Computed values

## τ-manganese aluminum
DFT (r2SCAN) results
width of the energy window where the principal components of Re ε differ in sign: 0.00 eV
C* value in CIELAB colour space: 4
L* value: 76
redness (a*): 2
b* color value (+ yellow, − blue): 4
minimum plasma energy over polarizations: 3.27 eV

## LaC (space group #139)
DFT (r2SCAN) results
width of the energy window where the principal components of Re ε differ in sign: 0.43 eV
C* value in CIELAB colour space: 16
L* value: 75
redness (a*): 1
b* color value (+ yellow, − blue): 15.7
minimum plasma energy over polarizations: 2.94 eV

## D03 Ta3W (space group Fm-3m)
DFT (r2SCAN) results
width of the energy window where the principal components of Re ε differ in sign: 0.00 eV
C* value in CIELAB colour space: 1
L* value: 73.4
redness (a*): 0.00
b* color value (+ yellow, − blue): -1
minimum plasma energy over polarizations: 8.36 eV

## Ni20Zn3B6 (space group #225)
DFT (r2SCAN) results
width of the energy window where the principal components of Re ε differ in sign: 0.00 eV
C* value in CIELAB colour space: 13
L* value: 81
redness (a*): 0.00
b* color value (+ yellow, − blue): 13
minimum plasma energy over polarizations: 2.52 eV

## CaCu5-type YFe5 (space group #191)
DFT (r2SCAN) results
width of the energy window where the principal components of Re ε differ in sign: 0.00 eV
C* value in CIELAB colour space: 2
L* value: 78.3
redness (a*): 1
b* color value (+ yellow, − blue): 2
minimum plasma energy over polarizations: 4.21 eV

## La3ZnCl3 (space group I4132)
DFT (r2SCAN) results
width of the energy window where the principal components of Re ε differ in sign: 0.00 eV
C* value in CIELAB colour space: 7
L* value: 53
redness (a*): 7
b* color value (+ yellow, − blue): 1.5
minimum plasma energy over polarizations: 0.91 eV

## Ac2Hg5 (space group #63)
DFT (r2SCAN) results
width of the energy window where the principal components of Re ε differ in sign: 0.00 eV
C* value in CIELAB colour space: 3
L* value: 82
redness (a*): 1
b* color value (+ yellow, − blue): 3
minimum plasma energy over polarizations: 2.70 eV

## TaMo5 (space group C2/m)
r2SCAN+rVV10 results
width of the energy window where the principal components of Re ε differ in sign: 0.00 eV
C* value in CIELAB colour space: 2
L* value: 81
redness (a*): 2
b* color value (+ yellow, − blue): -1
minimum plasma energy over polarizations: 7.16 eV

## Bi3MgO6 (space group #148)
r2SCAN+rVV10 results
width of the energy window where the principal components of Re ε differ in sign: 0.00 eV
C* value in CIELAB colour space: 6
L* value: 46
redness (a*): 3
b* color value (+ yellow, − blue): -5
minimum plasma energy over polarizations: 0.35 eV

## ErCoC (space group #131)
DFT (r2SCAN) results
width of the energy window where the principal components of Re ε differ in sign: 0.00 eV
C* value in CIELAB colour space: 4
L* value: 75
redness (a*): -2
b* color value (+ yellow, − blue): 4
planar-surface αs: 50 %

## Ti2NbSn (space group #225)
DFT (r2SCAN) results
width of the energy window where the principal components of Re ε differ in sign: 0.00 eV
C* value in CIELAB colour space: 2
L* value: 79
redness (a*): 1
b* color value (+ yellow, − blue): 2
minimum plasma energy over polarizations: 3.69 eV

## Li2Ni2Si (space group R-3m)
DFT (r2SCAN) results
width of the energy window where the principal components of Re ε differ in sign: 0.00 eV
C* value in CIELAB colour space: 3
L* value: 80
redness (a*): -2
b* color value (+ yellow, − blue): 2
minimum plasma energy over polarizations: 4.75 eV